{"formula": "hexagonal Sr2PdCuP2 (strontium palladium copper phosphide)", "sg": "P-6m2", "xc": "DFT-HSE06", "volume [Å³ per atom]": 21.5}
{"formula": "hexagonal LuInS2 (lutetium indium sulfide)", "sg": "P63/mmc", "case": "with the lattice vectors of ScInS2", "xc": "LC-ωPBE", "calculated bandgap [eV]": 4.79}
{"formula": "rhombohedral LuSc2N (lutetium scandium nitride)", "sg": "R-3m", "xc": "MS-PBEl", "density of states within about 0.2 eV of the Fermi energy [states/eV per atom]": 1.252, "Fermi-surface average of vF [10⁵ m/s]": 1.675}
{"formula": "tetragonal ordered Si2.5Ge0.5C2", "sg": "I-4m2", "xc": "DFT-r2SCAN", "density of states within about 0.2 eV of the Fermi energy [states/eV per atom]": 0.139}
{"formula": "TaRuCo", "sg": "P63/mmc", "case": "at 6 GPa", "xc": "DFT-PBEsol", "minimum optical phonon frequency ω_min at the Γ point (imaginary modes negative) [cm^-1]": 92.24}
{"formula": "hexagonal intermetallic Zr2In", "sg": "P63/mmc", "xc": "PET-OMAD-S (machine-learned potential)", "bulk elastic modulus [GPa]": 101}
{"formula": "triclinic In2Ga2Al2SbAs5", "sg": "P1", "xc": "DFT (LDA)", "E_form [eV atom⁻¹]": -0.30}
{"formula": "trigonal V2O (vanadium oxide)", "sg": "P-3m1", "xc": "DFT-r2SCAN", "volume [Å³ per atom]": 10.4}
{"formula": "rhombohedral CsLi2SbBr6", "sg": "R-3", "xc": "DFT-r2SCAN", "E_form [eV atom⁻¹]": -1.50}
{"formula": "trigonal ordered In0.5Al0.5P", "sg": "P3m1", "xc": "DFT-PBEsol", "minimum optical phonon frequency ω_min at the Γ point (imaginary modes negative) [cm^-1]": 71.92, "average lattice thermal conductivity at 300 K [W m⁻¹ K⁻¹]": 36.82, "κL perpendicular to c at 300 K [W m⁻¹ K⁻¹]": 41.55, "c-axis component of the lattice thermal conductivity tensor at 300 K [W m⁻¹ K⁻¹]": 27.38, "mean phonon thermal conductivity κph at 300 K, excluding phonon-isotope scattering [W m⁻¹ K⁻¹]": 36.94}
{"formula": "orthorhombic TaV2C (tantalum vanadium carbide)", "sg": "Cmcm", "xc": "SevenNet-l3i5 (machine-learned potential)", "E_form [eV atom⁻¹]": -0.29}
{"formula": "ScCo3B", "sg": "Pm-3m", "xc": "HISS", "density of states within about 0.2 eV of the Fermi energy [states/eV per atom]": 0.374, "spin polarisation of the electronic states near the Fermi level [%]": -51.29, "maximum local spin moment [μ_B]": 2.038}
{"formula": "Mg2ZnSn3O6", "sg": "Fmm2", "xc": "DFT-r2SCAN", "static εr": 9.2}
{"formula": "monoclinic In2PbGeTe2", "sg": "Cm", "case": "biaxially strained by +1% in the (001) plane", "xc": "DFT (LDA)", "volume [Å³ per atom]": 33.8}
{"formula": "Ir3PtSi4", "sg": "P4/mmm", "xc": "DFT-HSE06", "calculated bandgap [eV]": 0.00}
{"formula": "α-GeTe", "sg": "R3m", "case": "at 2 GPa", "xc": "TPSS", "calculated minimum direct band gap [eV]": 0.507}